Calculated properties

## orthorhombic UCo$_2$Si$_2$ in Fmmm, +3% biaxial strain in the (001) plane
MACE-MPA-0 (machine-learned potential) results
ΔE vs. the undeformed cell: 16.36 meV per atom
average in-plane normal stress (+ tensile, − compressive): 5.840 GPa

## trigonal Ga$_4$AlBP$_6$ in P3m1
DFT-r2SCAN results
average electron effective mass: 0.23 mₑ